Computed values

Within r2SCAN+rVV10, a 5-atom Cu cluster on Si(111), with one H on each top Si atom (lowest form found, unreacted with the surface) (remark: this method missed its lab check; includes a change of depth between the clusters; a larger cell may hold a lower, longer shape; rests on an intact structure that is metastable against reacting with the surface) is found to have a ΔE of fission into supported clusters of size 3 and 2 of 1.86 eV.